DFT results

## P6/mmm HfB2 (10-11)/Fm-3m MgO (100) Schottky contact
r²SCAN+rVV10 with HSE06 band edges results
remark: this method failed a lab check: a barrier's change between two metals on one substrate
n-type barrier height: 2.94 eV
p-type barrier height: 3.75 eV

## GaAs0.5625Sb0.4375/Al0.75Ga0.25As on AlAs0.75Sb0.25(001)
HSE06 + spin-orbit coupling results
conduction band offset E_c(second layer) − E_c(first layer): 0.189 eV
valence band offset E_v(first layer) − E_v(second layer): 0.778 eV
calculated band gap E_g of the first layer: 0.796 eV
calculated band gap E_g of the second layer: 1.76 eV